First-principles data

Task: estimate the DFT-PBEsol result for Ga2O3 (C2/m, monoclinic) (β-Ga2O3 structure, b < c < a, β = 104°, uniaxial tensile stress along [100]) (remark: not checked against measurements).
Answer: engineering tensile strain at peak stress 10.4 %

Q: What does RPBE give for Ru (P63/mmc) (in tension along [2-1-10], other stresses relaxed) (remark: not checked against measurements)?
A: The engineering tensile strain at peak stress is 12.5 %.